Computed values

bare Rh(111) slab, surface Rh atom (bonded to 9 Rh, and to C of the adsorbate; 0.1 Å above the adsorbate-free surface's top heavy atom; one of 2 alike) beside intact adsorbed CF2, adsorbate coverage of 1.01 per nm² by r2SCAN ΔSCF on r2SCAN+rVV10 geometries (remark: its lab check passed, but had no case like this) -> core-level Rh 3d5/2 binding energy (from the Fermi level, calibrated to one measured line) 307.08 eV, core-level Rh 3d5/2 binding-energy shift (relative to the substrate's own line) -0.14 eV, initial-state part of the Rh 3d5/2 shift (relative to the substrate's own line) -0.38 eV, final-state (screening) part of the Rh 3d5/2 shift (relative to the substrate's own line) 0.24 eV